Simulation summary

AsAl2CNO (space group R-3m) by r2SCAN => ρ 4.157 g/cm³, average nearest-neighbor distance ⟨d_NN⟩ 1.966 Å, lattice parameter a 3.228 Å, unit-cell parameter c 45.38 Å, average nearest-neighbor distance at the 6-coordinate As site 2.285 Å
KN3 (space group R-3m) by PBEsol => ρ 1.671 g/cm³, average nearest-neighbor distance ⟨d_NN⟩ 1.597 Å, lattice parameter a 4.157 Å, unit-cell parameter c 16.16 Å, average nearest-neighbor distance at the 6-coordinate K site 2.835 Å [lab value: KN3 (body-centred tetragonal, I4/mcm): density = 2.04 g/cm³]
SiGe8C7 (space group P3m1) by r2SCAN+rVV10 => ρ 5.258 g/cm³, average nearest-neighbor distance ⟨d_NN⟩ 1.941 Å, lattice parameter a 3.069 Å, unit-cell parameter c 26.84 Å, average nearest-neighbor distance at the 3-coordinate Si site 1.882 Å
Al6NiRuTi4 (space group Imm2) by r2SCAN => ρ 4.765 g/cm³, average nearest-neighbor distance ⟨d_NN⟩ 2.715 Å, lattice parameter a 3.819 Å, lattice parameter b 3.891 Å, unit-cell parameter c 24.07 Å, average nearest-neighbor distance at the 12-coordinate Ru site 2.763 Å
Sn3S4SeTe (space group P3m1) by r2SCAN+D3(BJ) => ρ 5.104 g/cm³, average nearest-neighbor distance ⟨d_NN⟩ 2.650 Å, lattice parameter a 3.751 Å, unit-cell parameter c 18.45 Å, average nearest-neighbor distance at the 6-coordinate Sn site 2.661 Å
K5AgAs2 (space group R-3m) by PBEsol => ρ 2.970 g/cm³, average nearest-neighbor distance ⟨d_NN⟩ 3.071 Å, lattice parameter a 5.678 Å, unit-cell parameter c 27.23 Å, average distance from the K site to its first coordination shell 3.643 Å
Zr3Ga (space group Pm-3m) by r2SCAN => ρ 6.958 g/cm³, average nearest-neighbor distance ⟨d_NN⟩ 3.071 Å, lattice parameter a 4.344 Å, average nearest-neighbor distance at the 12-coordinate Zr site 3.071 Å
InGa3Se4 (space group R3m) by HSE06+D3 => ρ 5.041 g/cm³, average nearest-neighbor distance ⟨d_NN⟩ 2.500 Å, lattice parameter a 3.831 Å, unit-cell parameter c 49.76 Å, average nearest-neighbor distance at the 3-coordinate Se site 2.509 Å
In5Pd8Ni (space group Amm2) by r2SCAN => ρ 10.73 g/cm³, average nearest-neighbor distance ⟨d_NN⟩ 2.758 Å, lattice parameter a 3.893 Å, lattice parameter b 4.033 Å, unit-cell parameter c 29.27 Å, average nearest-neighbor distance at the 12-coordinate Pd site 2.852 Å
GaLuSc6O (space group F-43m) by r2SCAN => ρ 4.674 g/cm³, average nearest-neighbor distance ⟨d_NN⟩ 2.447 Å, lattice parameter a 9.101 Å, average distance from the Sc site to its first coordination shell 2.226 Å
Ga4CoMn3 (space group P4/mmm) by r2SCAN (remark: doubtful) => ρ 7.749 g/cm³, average nearest-neighbor distance ⟨d_NN⟩ 2.601 Å, lattice parameter a 2.771 Å, unit-cell parameter c 14.03 Å, average distance from the Ga site to its first coordination shell 2.690 Å
Y3RuSn3Ge2 (space group P-62m) by r2SCAN => ρ 7.149 g/cm³, average nearest-neighbor distance ⟨d_NN⟩ 2.884 Å, lattice parameter a 7.445 Å, unit-cell parameter c 4.206 Å, average nearest-neighbor distance at the 6-coordinate Sn site 2.918 Å
SnIn2Pt4Ca (space group R-3m) by PBEsol => ρ 13.28 g/cm³, average nearest-neighbor distance ⟨d_NN⟩ 2.744 Å, lattice parameter a 4.691 Å, unit-cell parameter c 23.01 Å, average distance from the Pt site to its first coordination shell 3.008 Å
Ti2Nb3Se7Te3 (space group P3m1) by r2SCAN+rVV10 => ρ 6.125 g/cm³, average nearest-neighbor distance ⟨d_NN⟩ 2.623 Å, lattice parameter a 3.574 Å, unit-cell parameter c 32.10 Å, average nearest-neighbor distance at the 6-coordinate Nb site 2.673 Å
WNbS5 (space group P2_1/m) by r2SCAN+rVV10 => ρ 5.396 g/cm³, average nearest-neighbor distance ⟨d_NN⟩ 2.333 Å, lattice parameter a 9.015 Å, lattice parameter b 3.306 Å, unit-cell parameter c 9.807 Å, lattice parameter β (conventional cell) 113.0 degrees
LaNbO4 (space group I41/amd) by r2SCAN => ρ 4.971 g/cm³, average nearest-neighbor distance ⟨d_NN⟩ 1.948 Å, lattice parameter a 7.580 Å, unit-cell parameter c 6.880 Å, average nearest-neighbor distance at the 8-coordinate La site 2.540 Å [lab value: LaNbO4 (monoclinic, C2/c): density = 5.906 g/cm³ (powder, X-ray density, XRD unit cell)]